Calculated properties

When La [No. 225] is calculated with DFT (PBEsol), the ⟨γ⟩_Wulff is 0.76 J m⁻², the area fraction of the dominant facet family in the Wulff shape is 53 %, the equilibrium morphology flatness is 1, the elongation of the equilibrium morphology is 1, the equilibrium morphology sphericity is 0.93 and the formation energy of a 5 nm nanoparticle is 0.269 eV/atom. When CsW3Te3 [No. 176] is calculated with r2SCAN+rVV10, the ⟨γ⟩_Wulff is 0.37 J m⁻², the equilibrium morphology flatness is 1, the elongation of the equilibrium morphology is 3.59, the equilibrium morphology sphericity is 0.77 and the formation energy of a 5 nm nanoparticle is -0.307 eV/atom. We ran r2SCAN meta-GGA on ZrSiSe [No. 129] and found that its ⟨γ⟩_Wulff is 0.38 J m⁻², its area fraction of the dominant facet family in the Wulff shape is 81 %, its equilibrium morphology flatness is 8.72, its elongation of the equilibrium morphology is 1 and its equilibrium morphology sphericity is 0.48. When Ta2S [Pbcm] is calculated with r2SCAN meta-GGA, the ⟨γ⟩_Wulff is 1.03 J m⁻², the area fraction of the dominant facet family in the Wulff shape is 46 %, the equilibrium morphology flatness is 1.47, the elongation of the equilibrium morphology is 1.61, the equilibrium morphology sphericity is 0.79 and the formation energy of a 5 nm nanoparticle is -0.537 eV/atom. When CsTi24O6N21 [No. 162] (face: (2 -1 6)) is calculated with r2SCAN meta-GGA, the ⟨γ⟩_Wulff is 0.63 J m⁻², the area fraction of the dominant facet family in the Wulff shape is 65 %, the equilibrium morphology flatness is 4.22, the elongation of the equilibrium morphology is 1, the equilibrium morphology sphericity is 0.62 and the formation energy of a 5 nm nanoparticle is -2.081 eV/atom. We ran r2SCAN meta-GGA on CsZr6O6N3 [No. 162] and found that its ⟨γ⟩_Wulff is 0.48 J m⁻², its area fraction of the dominant facet family in the Wulff shape is 64 %, its equilibrium morphology flatness is 3.96, its elongation of the equilibrium morphology is 1, its equilibrium morphology sphericity is 0.66 and its formation energy of a 5 nm nanoparticle is -2.627 eV/atom. When CsRbLiPO4 [No. 62] is calculated with r2SCAN meta-GGA, the ⟨γ⟩_Wulff is 0.24 J m⁻², the area fraction of the dominant facet family in the Wulff shape is 53 %, the equilibrium morphology flatness is 2, the elongation of the equilibrium morphology is 1.05, the equilibrium morphology sphericity is 0.78 and the formation energy of a 5 nm nanoparticle is -2.396 eV/atom. When Na2Si2O5 [No. 82] is calculated with r2SCAN meta-GGA, the ⟨γ⟩_Wulff is 0.61 J m⁻², the area fraction of the dominant facet family in the Wulff shape is 75 %, the equilibrium morphology flatness is 1, the elongation of the equilibrium morphology is 2.15, the equilibrium morphology sphericity is 0.81 and the formation energy of a 5 nm nanoparticle is -2.578 eV/atom.